Rb3Ag2I5 in Immm; GGA-PBEsol; B0: 16 GPa